At the PBE+D4 level, a 2D sheet of gallium selenide shows an electron affinity of 3.72 eV.
At the DFT (LDA) level, a 2D sheet of InBiSnTe4 (remark: doubtful) shows an electron affinity of 4.69 eV.
At the DFT (PBE) level, a 2D sheet of BiSbSeTe2 (remark: doubtful) shows an electron affinity of 4.57 eV.
At the hybrid DFT (HSE06) level, a 2D sheet of GaSbSeTe2 (remark: doubtful) shows an electron affinity of 4.26 eV.
According to revPBE+SOC, a 2D sheet of germanium monosulfide (uniaxial strain of -1.5% parallel to the shortest primitive vector) has an electron affinity of 3.29 eV.
At the DFT (PBEsol) level, a sheet of AgBP2S6 (-1.5% biaxial strain in its plane) shows an electron affinity of 4.46 eV.
According to DFT (LDA), a sheet of PbSe (+0.5% uniaxial strain in its plane, at right angles to a shortest lattice vector) has an electron affinity of 3.52 eV.
At the DFT (PBEsol) level, a 2D sheet of Zr3S2Se4 (remark: doubtful) shows an electron affinity of 5.18 eV.
According to DFT (r2SCAN), a 2D sheet of GeSn3O4 has an electron affinity of 2.56 eV.
According to r2SCAN+D3(BJ), a 2D sheet of Sn3BaO4 (keeping the PbSn3O4 lattice) (remark: doubtful) has an electron affinity of 3.72 eV.
At the DFT (PBE) level, a sheet of SnGePCl (+2.25% biaxial strain in its plane) shows an electron affinity of 4.36 eV.
At the DFT (PBEsol) level, a 2D sheet of GeAsSe (+1% in-plane uniaxial strain perpendicular to the shortest lattice vector) shows an electron affinity of 3.97 eV.
At the DFT (PBEsol) level, a 2D sheet of gallium telluride (biaxial in-plane strain ε = -1%) shows an electron affinity of 3.79 eV.
At the DFT (LDA) level, a sheet of BiSbGa2Te6 (remark: doubtful) shows an electron affinity of 4.63 eV.
At the DFT (LDA) level, a 2D sheet of PtZrS4 (-2% in-plane uniaxial strain perpendicular to the shortest lattice vector) shows an electron affinity of 5.40 eV.
According to DFT (r2SCAN), a 2D sheet of cobalt chloride has an electron affinity of 5.40 eV.
According to hybrid DFT (HSE06), a 2D sheet of GaCuBr4 has an electron affinity of 4.58 eV.
According to DFT (r2SCAN), a 2D sheet of BiSbSe3 (remark: doubtful) has an electron affinity of 5.02 eV.
According to HSE06@PBE, a sheet of CdBiSe2Cl has an electron affinity of 4.71 eV.
According to DFT (LDA), a 2D sheet of germanium selenide (biaxial in-plane strain ε = +3.2%) has an electron affinity of 3.82 eV.
At the DFT (r2SCAN) level, a 2D sheet of In6Se5S (uniaxial strain of +1% parallel to the shortest primitive vector) shows an electron affinity of 4.36 eV.
At the PW91 level, a 2D sheet of PtSnZr2Se8 shows an electron affinity of 5.08 eV.
According to DFT (r2SCAN), a sheet of InGaTe2 has an electron affinity of 3.82 eV.
According to DFT (PBE), a 2D sheet of HfSSe has an electron affinity of 4.94 eV.
At the rev-vdW-DF2 level, a 2D sheet of SnGeSeTe (+3% uniaxial strain along the shortest lattice vector, other dimensions fixed) (remark: doubtful) shows an electron affinity of 4.26 eV.
According to DFT (PBE), a 2D sheet of InScSe2Te (remark: doubtful) has an electron affinity of 4.71 eV.
At the LAK level, a 2D sheet of SnBa3O4 (uniaxial strain of +2% parallel to the shortest primitive vector) (remark: doubtful) shows an electron affinity of 3.17 eV.
At the r2SCAN+rVV10 level, a sheet of BaSnO2 (on the lattice of PbSnO2) (remark: doubtful) shows an electron affinity of 3.72 eV.
At the DFT (PBEsol) level, a 2D sheet of SnCdCl4 shows an electron affinity of 3.89 eV.
According to hybrid DFT (HSE06), a sheet of CdBi2Te4 (on the lattice of MnBi2Te4) has an electron affinity of 4.23 eV.
At the DFT (LDA) level, a 2D sheet of Mo2S3Se (remark: doubtful) shows an electron affinity of 4.54 eV.
According to PBE+D3(BJ), a 2D sheet of gallium nitride has an electron affinity of 3.42 eV.